r2SCAN gives Ba5TaN4F2 (Amm2) a shear modulus μ of 22.7 GPa, an E of 60.4 GPa, a lateral contraction ratio ν of 0.33, a ρ of 6.10 g/cm³, a hydrostatic bulk modulus of 59.6 GPa and a universal anisotropy index (5G_V/G_R + K_V/K_R − 6) of 0.49. r2SCAN gives recoil-free γ-ray resonance absorption by tin-119 in orthorhombic Al₂SnO₄F₂ (Pnma) a Sn isomer shift δ (vs. CaSnO₃ or SnO₂) of 0.39 mm/s, a tin quadrupole splitting Δ of 0.52 mm/s, a principal EFG component V_zz at the Sn site of -6.21 ×10²¹ V/m² and an asymmetry parameter η of the Sn EFG tensor of 0.17. r²SCAN+rVV10 predicts that rhombohedral yttrium phosphide (Y₂P) (R-3m) has a shear modulus μ of 30.6 GPa, an E of 78.0 GPa, a lateral contraction ratio ν of 0.28, a ρ of 4.21 g/cm³, a hydrostatic bulk modulus of 58.1 GPa and a universal anisotropy index (5G_V/G_R + K_V/K_R − 6) of 0.41. r2SCAN gives tetragonal Sc-Zr-Ru-Rh compound ScZrRuRh (P4mm) a real part of the dielectric constant at a wavelength of 633 nm of -1.0 and an imaginary part of the dielectric constant at a wavelength of 633 nm of 17. r²SCAN shifted to the HSE06 gap+SOC predicts that trigonal cesium potassium iodide (Cs₂KI₃) (P-3m1) has a photon energy at which the direct absorption coefficient reaches 1 μm⁻¹ of 4.66 eV, a theoretical absorption onset energy minus bandgap of 0.03 eV, a photon energy at which the direct absorption coefficient reaches 10 μm⁻¹ of 5.24 eV, an absorption coefficient at 589 nm from direct transitions of 0.00 per μm and an ideal PCE at 0.5 μm absorber thickness (direct transitions only) of 0.0 %. r2SCAN gives orthorhombic Nb-Rh-Pd compound Nb₃Rh₃Pd₂ (Pmmm) a L* value of 85, a redness (a*) of 0.00, a CIELAB yellow-blue coordinate b* of 4 and a chroma in the CIE L*a*b* colour space of 4. r²SCAN shifted to the HSE06 gap gives rhombohedral magnesium platinum oxide (Mg₂Pt₃O₈) (R-3m) a n_∞ of 2.28, a high-frequency dielectric constant of 5.19, a refractive index n (λ = 589 nm) of 2.37, a birefringence in the long-wavelength limit of 0.124, an optical birefringence at 589 nm of 0.126 and an Abbe no. of 19. r2SCAN gives hexagonal Ti-Pt-Ag-Al compound Ti₂PtAgAl₂ (P-6m2) a magnetization of 0.22 T and a P(E_F) of 0.0 %. r2SCAN gives tetragonal calcium nickel copper silicide (CaNiCuSi₂) (I-4m2) a L* value of 68, a redness (a*) of 8, a CIELAB yellow-blue coordinate b* of 1 and a chroma in the CIE L*a*b* colour space of 8. r2SCAN gives trigonal strontium manganese scandium oxide (Sr₃Mn₂ScO₉) (P-3m1) an avg. spin mag. moment per Mn (own + induced) of 3.47 μ_B. r2SCAN predicts that BaCuAmO2(BO3) (P4bm) has a hole eff. mass (ab plane) of 14 m0. r2SCAN gives rhombohedral Hf-Mn-Co compound Hf₂Mn₃Co (R-3m) a compression modulus of 120 GPa. r2SCAN gives tetragonal Mn-Au-Zn compound MnAu₄Zn₃ (I4/mmm) a C11 of 189 GPa, a C12 of 76.7 GPa, a C13 of 126 GPa, a C33 of 140 GPa, a C44 of 54.9 GPa and a C66 of 4.8 GPa. HSE06 gives rhombohedral silver scandium titanium selenide (Ag₃Sc₃TiSe₈) (R-3m) a theoretical minimum direct energy gap of 1.24 eV, a theoretical E_g (with SOC) of 1.01 eV and a theoretical direct gap E_g,dir with spin-orbit coupling included of 1.09 eV. r²SCAN shifted to the HSE06 gap+SOC predicts that TlH2Cl3 (C2/c) has a photon energy at which the direct absorption coefficient reaches 1 μm⁻¹ of 5.18 eV, a theoretical absorption onset energy minus bandgap of 0.18 eV, a photon energy at which the direct absorption coefficient reaches 10 μm⁻¹ of 5.23 eV, an absorption coefficient at 589 nm from direct transitions of 0.00 per μm and an ideal PCE at 0.5 μm absorber thickness (direct transitions only) of 0.0 %. r2SCAN predicts that hexagonal Y-Co-Ga compound YCo₃Ga₂ (P6/mmm) has a formation enthalpy of -0.31 eV/atom. r²SCAN+rVV10 predicts that monoclinic barium uranium telluride (BaUTe₄) (C2/m) has a closest Te–Te contact distance of 2.76 Å, a U–Te nearest-neighbor distance of 3.16 Å and a Ba–Te nearest-neighbor distance of 3.45 Å. r2SCAN predicts that orthorhombic zirconium rhodium silicide (Zr₂RhSi) (Pmc2₁) has a formation enthalpy of -0.89 eV/atom. r2SCAN predicts that orthorhombic Sr-La-Pt compound SrLaPt₁₀ (Pmmm) has a real part of the dielectric constant at a wavelength of 633 nm of -8.0 and an imaginary part of the dielectric constant at a wavelength of 633 nm of 25. r2SCAN predicts that tetragonal Y-Ni-Pt compound Y₅Ni₂Pt (I4/mcm) has a formation enthalpy of -0.53 eV/atom. r2SCAN gives rhombohedral Cr-Al-Sn compound Cr₆AlSn (R-3) a largest magnetic moment from the spin density integrated over an atomic sphere of 3.05 μ_B. HSE06 gives SrMg2Bi2 (I4/mmm) a theoretical band gap of 0.45 eV. r2SCAN predicts that orthorhombic yttrium magnesium oxide (YMgO) (Cmce) has an yttrium 4d occupation number per atom of 1.6, a DOS-weighted average of E − E_F over occupied Y 4d states of -4.11 eV, an oxygen 2p occupation number per atom of 4.9 and a DOS-weighted average of E − E_F over occupied O 2p states of -5.56 eV. HSE06 gives monoclinic Ba₆Sb₃P (P2₁/c) a theoretical minimum direct energy gap of 1.37 eV, a theoretical E_g (with SOC) of 1.29 eV and a theoretical direct gap E_g,dir with spin-orbit coupling included of 1.30 eV. HSE06 gives monoclinic C₈H₁₄O₄ (P2₁/c) a theoretical band gap of 4.97 eV. r2SCAN predicts that monoclinic Pu-Au-Al compound Pu₃Au₄Al₂ (C2/m) has a cell volume per atom of 22.1 Å^3/atom. r2SCAN predicts that TiCrGe (Pnma) has a Drude plasma energy ħΩ_p of 2.82 eV, a v_F,rms of 3.01 ×10⁵ m/s, a product of electrical resistivity ρ and carrier mean free path λ of 20.1 ×10⁻¹⁶ Ω m², a smallest principal plasma frequency of 1.07 eV, a plasma frequency along the direction where it is highest of 4.60 eV and a ρ_0λ along the best axis of 7.85 ×10⁻¹⁶ Ω m². r²SCAN+SOC predicts that SC16 copper monochloride has a spin-orbit split-off energy of 0.084 eV, a valence-band spin splitting of 0.00 meV, an α (VB spin splitting) of 0.00 eV Å, a SOC-induced conduction-band spin splitting of 0.00 meV and a coefficient α of the linear-in-k spin splitting in the conduction band of 0.00 eV Å. r²SCAN+U gives tetragonal iron indium neptunium oxide (FeInNpO₆) (P4₂nm) a cell volume per atom of 12.5 Å^3/atom. r²SCAN+rVV10 gives triclinic rubidium indium phosphide (Rb₃InP₂) (P-1) a linear pressure coefficient of E_g of 57.5 meV/GPa, a theoretical V(dE_g/dV) of -1.04 eV, a theoretical direct band gap deformation potential ∂E_g,dir/∂ln V of -1.05 eV and a hydrostatic bulk modulus of 18.0 GPa. r²SCAN+U+rVV10 predicts that monoclinic potassium cobalt vanadium chloride (KCoVCl₆) (C2) has a chlorine 3p occupation number per atom of 5.6 and a Cl 3p-band center vs. VBM (occupied states) of -2.48 eV. r2SCAN predicts that LiSiON (Pca21) has a hole eff. mass (c direction) of 1.9 m0, a hole effective mass along [010] of 3.1 m0 and a hole eff. mass (a direction) of 4.8 m0.